Computed values

* magnesium-doped GaP (dopant concentration 1.2×10¹⁶/cm³, strain +0.43%): effective-mass theory with HSE06 parameters and dopant level (remark: the next with an even envelope) splitting to the next level 24.8 meV
* GaAs with 1×10¹³ cm⁻³ Ge at +0.45% strain: VASP (PBEsol) (remark: the next with an even envelope) splitting to the next level 14.8 meV
* GaAs doped with Mg to 2.3×10¹³ cm⁻³ at a strain of +0.6%: VASP (PBEsol) (remark: the next with an even envelope) splitting to the next level 12.1 meV
* GaAs doped with Cd to 1×10¹³ cm⁻³ at a strain of +0.6%: VASP (r²SCAN) (remark: the next with an even envelope) splitting to the next level 18.2 meV
* B-doped Si with a dopant concentration of 7.5×10¹⁴/cm³ and −0.1% strain: VASP (PBEsol) (remark: the next with an even envelope) splitting to the next level 5.25 meV
* silicon doped with 4×10¹³ cm⁻³ of aluminum at a strain of +0.6%: VASP (r²SCAN) (remark: the next with an even envelope) splitting to the next level 28.9 meV
* InP doped with zinc to a concentration of 1.5×10¹⁴ cm⁻³ at a strain of +0.6%: VASP (PBEsol) (remark: the next with an even envelope) splitting to the next level 24.3 meV
* silicon doped with 3.5×10¹³ cm⁻³ of gallium at a strain of +0.42%: VASP (r²SCAN) (remark: the next with an even envelope) splitting to the next level 31.0 meV
* +0.6%-strained InP with Cd doping of 1.1×10¹⁵ cm⁻³: VASP (r²SCAN) (remark: the next with an even envelope) splitting to the next level 28.2 meV
* magnesium-doped InP (dopant concentration 2×10¹⁶/cm³, strain +0.5%): VASP (PBEsol) (remark: the next with an even envelope) splitting to the next level 19.7 meV
* Si with 7×10¹⁴ cm⁻³ Sb at −0.025% strain: effective-mass theory with HSE06 parameters and dopant level (remark: the next with an even envelope) splitting to the next level 7.03 meV